[AM05] HfCo6Ge4Si2 [P-6m2, hexagonal]: atomic volume = 12.3 Å³/atom
[DFT-PBEsol] ordered Al0.75Ga0.25Sb0.5As0.5 [Cmm2, orthorhombic], +2.4% biaxial strain in the (001) plane: atomic volume = 26.5 Å³/atom